Calculated properties

## zinc-blende gallium monophosphide in F-43m, defect pair of O incorporated on the P sublattice and an interstitial H atom, charge +1, spin 1/2, about Cs symmetry, nucleus: P with 4 Ga at 2.34 to 2.36 Å, 2.34 Å from the atom with the most spin
r2SCAN on HSE06 geometries results
remark: this charge is never the stable one; the isotropic part lacks core polarization
isotropic ³¹P hyperfine coupling a: 53.7 MHz
axial ³¹P hyperfine coupling b (A∥ = a + 2b): 12.9 MHz

## cubic indium monophosphide in F-43m, defect pair of N incorporated on the P sublattice and a vacancy on the P sublattice, charge 0, spin 1/2, about C1 symmetry, nucleus: P with 4 In at 2.54 to 2.63 Å, 6.3 Å from the atom with the most spin
DFT-HSE06 results
remark: this charge is never the stable one; the isotropic part lacks core polarization
isotropic ³¹P hyperfine coupling a: 59.9 MHz
axial ³¹P hyperfine coupling b (A∥ = a + 2b): 2.53 MHz

## 4H-SiC in P63mc, Cl on C's site next to P on Si's site, 4H polytype, charge -1, spin 1/2, on the hexagonal site of C and the quasi-cubic site of Si, about C1 symmetry, nucleus: P with 3 C at 1.80 to 1.81 Å and 3 Si at 2.47 to 2.48 Å, part of the defect, 4.19 Å from the atom with the most spin
r2SCAN on HSE06 geometries results
remark: rough, as it's sensitive to the k-mesh; the isotropic part lacks core polarization
isotropic ³¹P hyperfine coupling a: 1.81 MHz
axial ³¹P hyperfine coupling b (A∥ = a + 2b): 1.84 MHz

## hexagonal germanium(IV) oxide, defect pair of Al incorporated on the Ge sublattice and P incorporated on the Ge sublattice, charge +1, spin 1/2, about C1 symmetry, nucleus: P with 4 O at 1.52 to 1.55 Å, part of the defect, 4.12 Å from the atom with the most spin
PBEsol on HSE06 geometries results
remark: HSE06, which gave the structure, may spread the hole too far; the isotropic part lacks core polarization; in a test radical the isotropic part was over 25% off the all-electron value
isotropic ³¹P hyperfine coupling a: -0.87 MHz
axial ³¹P hyperfine coupling b (A∥ = a + 2b): 0.32 MHz